Computed values

formula, space group, system, functional, remark, smallest-magnitude principal value of the ⁶⁹Ga hyperfine tensor [MHz], ⁶⁹Ga principal hyperfine coupling constant (second largest in magnitude) [MHz], principal value of A(⁶⁹Ga) with the greatest magnitude [MHz]
wurtzite GaN, P63mc, "F on N's site next to P on N's site, charge +1, spin 1/2, about C1 symmetry, nucleus: Ga with 4 N at 1.94 to 1.95 Å, 3.14 Å from the atom with the most spin", HSE06, this charge is never the stable one; the isotropic part lacks core polarization, 45.8, 46.4, 55.6
zinc-blende GaAs, F-43m, "As on Ga's site next to a vacancy of Ga, charge -2, spin 1/2, about Cs symmetry, nucleus: Ga with 4 As at 2.45 to 2.46 Å, 6.11 Å from the atom with the most spin, mean of 2 alike", HSE06, the isotropic part lacks core polarization, 52.7, 53.0, 57.7
zinc-blende GaP, F-43m, "Pt on Ga's site, charge +1, spin 1, about Cs symmetry, nucleus: Ga with 4 P at 2.35 to 2.38 Å, 3.86 Å from the atom with the most spin, mean of 2 alike", HSE06, "the ground state is unsure; rough, as it's sensitive to the k-mesh; the isotropic part lacks core polarization", 22.5, 23.2, 34.0
beta-Ga2O3, C2/m, "Li on Ga's site, charge -1, spin 1/2, on the Ga site with 4 O at a mean 1.84 Å, about Cs symmetry, nucleus: Ga with 6 O at 1.93 to 2.10 Å, 2.01 Å from the atom with the most spin, mean of 2 alike", HSE06, the isotropic part lacks core polarization, -66.5, -66.7, -69.3